At the hybrid DFT (HSE06) level, C9H6N6 (#2) shows a calculated band gap of 4.32 eV.
According to DFT (r2SCAN), Au2Si (#33) has a volume of 18.4 Å³ per atom.
At the r2SCAN+rVV10 level, ZnHgTe2 (#122) shows a shear modulus of 18.7 GPa, a Young's modulus of 49.5 GPa, a Poisson ratio of 0.33, a density of 6.94 g/cm³, a hydrostatic bulk modulus of 47.6 GPa and a universal anisotropy index of 0.92.
At the hybrid DFT (HSE06) level, VLa2N3 (#71) shows a calculated band gap of 0.30 eV.
According to DFT (r2SCAN), Al4Sc4Y5 (#12) has a volume of 25.4 Å³ per atom.
According to r2SCAN+U+rVV10, CuAgLiBr4 (#74) has a mean Bader basin volume (Li) of 3.8 Å³, a mean Bader basin volume (Ag) of 20.1 Å³, a mean Bader basin volume (Cu) of 12.3 Å³ and a mean Bader basin volume (Br) of 31.4 Å³.
According to DFT (r2SCAN), BaSrMgZn (P4mm) has a mean Bader charge (Ba) of 0.96 e, a mean Bader charge (Sr) of 1.17 e, a mean Bader charge (Mg) of -0.84 e and a mean Bader charge (Zn) of -1.29 e.
At the DFT (r2SCAN) level, AgCu3 (#139) shows a mean Bader charge (Cu) of 0.06 e and a mean Bader charge (Ag) of -0.19 e.